Calculated properties

Q: What does r²SCAN+rVV10 give for a surface Zn atom (bonded to H and 3 O; 1.1 Å below the adsorbate-free surface's top heavy atom) beside intact adsorbed SiH4 on hydroxylated (0001) slab of wurtzite ZnO (bridging OH: 5.6 nm⁻²) (surface concentration Γ = 0.92 nm⁻²) (remark: the slab has an unscreened polarization field; at best metastable, as a reacted form is lower; a bond of the surface opens)?
A: The bond length Zn-H is 1.70 Å, the shortest bond length Zn-O is 2.00 Å and the longest bond length Zn-O is 2.11 Å.